First-principles data

Q: What does r²SCAN on HSE06 geometries give for a complex of a magnesium atom occupying a silicon lattice site and a boron atom occupying a silicon lattice site in α-quartz SiO2 (charge 0, spin 1/2, about C1 symmetry, nucleus: O with 1 O at 1.33 Å and 1 Mg at 2.12 Å, part of the defect and with the most spin)?
A: The electric quadrupole interaction constant eQV_zz/h of O-17 is 17.6 MHz and the N↑ − N↓ in the atom's Voronoi cell is 0.632 electrons.

Q: What does ωB97M-V//r²SCAN+rVV10 give for the reaction LaBr2* + F* + HBr(g) → LaBr3* + HF(g) at a top La atom (originally bonded to 9 F) on LaF3(0001) surface (cell area 1.33 nm²) (remark: not checked against measurements)?
A: The reaction energy of the ligand's uptake is -0.22 eV.

Q: What does DFT-PBEsol give for Be-substituted rocksalt MgO (2 Be_Mg per 16-f.u. cell) (one quasi-random cell, stress-free, space group Cm, pseudocubic axes a ≤ b ≤ c, single domain at 0 K and fixed strain) (remark: not checked against measurements; r2SCAN+rVV10 misses the rise in permittivity seen in real (Be,Mg)O films)?
A: The dielectric constant along c between fields of ±1 MV/cm is 10.9, the induced polarization P_ind at E = 1 MV/cm (along c, stiffer polarity) is 0.87 μC/cm², the volumetric energy density stored at a c-axis bias of 1 MV/cm of the stiffer polarity is 0.44 J/cm³, the induced polarization at 1 MV/cm in the softer direction along the c axis is 0.88 μC/cm² and the stored energy density W at E = 1 MV/cm (E ∥ c, softer sense) is 0.44 J/cm³.

Q: What does RPBE-D3//r²SCAN+rVV10 give for AsH3 on free-standing graphene (associative (non-dissociative) adsorption at 0.77 nm⁻²) (remark: not checked against measurements)?
A: The energy of adsorption, negative when adsorption is favorable is -0.21 eV.